Computed values

Calculations on an O atom (bonded to 2 In and 2 Ga; 3.84 Å from the defect) at interstitial H (charge -1; as a hydroxyl; nearest metals Ga at 2.2 Å, Ga at 2.3 Å, Ga at 2.3 Å, Ga at 2.6 Å and Ga at 2.7 Å) in amorphous In-Ga mixed oxide with a molar In-to-Ga ratio of 1:5 with LAK on r2SCAN geometries (remark: such values missed their lab check; a learned potential made the glass; metals trap two of the electrons, and in HSE06 such forms are almost never as stable as charge +1; includes a lasting rearrangement of the glass) yield a C_Q(¹⁷O) of 3.46 MHz. With r²SCAN, we obtain for an O atom (bonded to 1 Ga and 3 Zn at 1.89 to 2.04 Å) in amorphous Ga-Zn mixed oxide with a molar Ga-to-Zn ratio of 1:2 (non-defective cell, melt-quench realization 6) (remark: such values missed their lab check; a learned potential made the glass) a C_Q(¹⁷O) of -2.84 MHz and a quadrupolar asymmetry of 0.73. With r²SCAN, we obtain for an O atom (bonded to 2 Ga and 1 Zn; 2.56 Å from the defect) at interstitial H (charge -1; as H on metal; nearest metals Ga at 1.5 Å, Ga at 2.5 Å, Ga at 2.8 Å, Ga at 2.9 Å and Ga at 2.9 Å) in amorphous Ga-Zn mixed oxide with a molar Ga-to-Zn ratio of 5:1 (remark: such values missed their lab check; a learned potential made the glass; usually not the lowest form at this charge; includes a lasting rearrangement of the glass; the sign means little, as η is near 1) a C_Q(¹⁷O) of -4.91 MHz and a quadrupolar asymmetry of 0.94. With LAK on r2SCAN geometries, we obtain for an O atom (bonded to 2 In, 1 Ga and 1 Zn; to 1 In, 1 Ga and 1 Zn without the defect; 2.58 Å from the defect) at an O vacancy with two H 2.2 and 4.7 Å away (charge +2; as one H on metal and a hydroxyl; the missing O was bonded to 2 In, 1 Ga and 1 Zn; the metals nearest to the vacant site are Zn at 2.0 Å, Ga at 2.1 Å, In at 2.5 Å, In at 2.9 Å and Ga at 3.2 Å) in amorphous In-Ga-Zn oxide (In:Ga:Zn = 1:2:1) (remark: such values missed their lab check; a learned potential made the glass) a C_Q(¹⁷O) of 1.72 MHz. Calculations on an O atom (bonded to 2 In and 2 Zn; 2.99 Å from the defect) at interstitial H (charge -1; as a hydroxyl; nearest metals Zn at 2.5 Å, In at 2.8 Å, Zn at 2.9 Å, Zn at 3.1 Å and In at 3.1 Å) in amorphous In-Zn oxide (In:Zn = 1:2) with LAK on r2SCAN geometries (remark: such values missed their lab check; a learned potential made the glass; it may ionize in a larger cell; metals trap two of the electrons, and in HSE06 such forms are almost never as stable as charge +1) yield a C_Q(¹⁷O) of -3.58 MHz. With LAK on r2SCAN geometries, we obtain for an O atom (bonded to 4 Zn; 2.79 Å from the defect) at interstitial H (charge -1; as H on metal; nearest metals Zn at 1.6 Å, Zn at 1.9 Å, Zn at 2.1 Å, Zn at 3.0 Å and Zn at 3.1 Å) in amorphous In-Zn oxide (In:Zn = 1:5) (remark: such values missed their lab check; a learned potential made the glass; usually not the lowest form at this charge; the sign means little, as η is near 1) a C_Q(¹⁷O) of 1.57 MHz. With HSE06 on r2SCAN geometries, we obtain for an O atom (bonded to 3 In at 2.07 to 2.08 Å) in amorphous In-Zn mixed oxide with a molar In-to-Zn ratio of 2:1 (non-defective cell, melt-quench realization 5) (remark: such values missed their lab check; a learned potential made the glass) a C_Q(¹⁷O) of 3.67 MHz. Calculations on an O atom (bonded to 4 In; 2.65 Å from the defect) at interstitial H (charge -1; as H on metal; nearest metals In at 1.8 Å, In at 1.9 Å, In at 2.9 Å, In at 3.0 Å and Ga at 3.7 Å) in amorphous In-Ga mixed oxide with a molar In-to-Ga ratio of 2:1 with LAK on r2SCAN geometries (remark: such values missed their lab check; a learned potential made the glass; usually not the lowest form at this charge) yield a C_Q(¹⁷O) of -2.03 MHz. With HSE06 on r2SCAN geometries, we obtain for an O atom (bonded to 3 In and 1 Ga at 1.94 to 2.34 Å) in amorphous In-Ga mixed oxide with a molar In-to-Ga ratio of 1:1 (non-defective cell, melt-quench realization 6) (remark: such values missed their lab check; a learned potential made the glass) a C_Q(¹⁷O) of -1.84 MHz. With LAK on r2SCAN geometries, we obtain for an O atom (bonded to 2 Ga and 1 Zn; 3.06 Å from the defect) at interstitial H (charge -1; as a hydroxyl; nearest metals Ga at 2.5 Å, Zn at 2.5 Å, Ga at 2.5 Å, Ga at 2.7 Å and Ga at 2.8 Å) in amorphous Ga-Zn mixed oxide with a molar Ga-to-Zn ratio of 2:1 (remark: such values missed their lab check; a learned potential made the glass; metals trap two of the electrons) a C_Q(¹⁷O) of 4.94 MHz. With HSE06 on r2SCAN geometries, we obtain for an O atom (of a hydroxyl; neighbours Zn at 2.17 Å (which has 5 O), In at 2.19 Å (5 O), In at 2.34 Å (6 O); H at 0.969 Å; 0.97 Å from the defect) at interstitial H (charge +1; as a hydroxyl; nearest metals Zn at 2.5 Å, In at 2.6 Å, In at 2.6 Å, In at 3.0 Å and Zn at 3.2 Å) in amorphous In-Zn mixed oxide with a molar In-to-Zn ratio of 5:1 (remark: such values missed their lab check; a learned potential made the glass) a C_Q(¹⁷O) of -6.19 MHz and a quadrupolar asymmetry of 0.32. Calculations on an O atom (bonded to 1 Ga and 2 Zn at 1.82 to 1.95 Å) (the 2nd highest in coupling of 3 such) in amorphous Ga-Zn mixed oxide with a molar Ga-to-Zn ratio of 1:1 (non-defective cell, melt-quench realization 5) with HSE06 on r2SCAN geometries (remark: such values missed their lab check; a learned potential made the glass) yield a C_Q(¹⁷O) of 4.60 MHz.